First-principles data

1. Sc$_{4}$Au$_{2}$CuGa (R$\bar{3}$m), (11$\bar{2}$0) facet, thickness t = 7.0 Å: HSE06 DOS near E$_{F}$ (about ±0.2 eV) 0.484 states/eV per atom